DFT results

low-temperature monoclinic bismuth phosphate (at 300 K) was studied in r²SCAN, where its lattice contribution to the thermal conductivity equals 1.5 W/(m K), its phonon thermal conductivity of the isotopically pure crystal equals 1.5 W/(m K), its κL at 100 nm grain size equals 1.3 W/(m K), its phonon thermal diffusivity Dph equals 0.63 mm²/s, its isochoric heat capacity Cv equals 2.31 MJ/(m³ K) and its anharmonic linewidth/frequency (heat-capacity-weighted, %) equals 4.3.